Sn(OtBu)4 adsorbed on α-cristobalite SiO2(101) with 4.9 single silanols per nm² (coverage 0.61 per nm², intact) was studied in r2SCAN+rVV10 (remark: this method missed its lab check), where its adsorption energy, negative when adsorption is favourable equals -1.23 eV. GeCl4 adsorbed on Si(100)-(2×1), with one Cl on each dimer atom (coverage 0.85 per nm², intact) was studied in rev-vdW-DF2//r2SCAN+rVV10 (remark: not checked against measurements), where its adsorption energy, negative when adsorption is favourable equals -0.27 eV.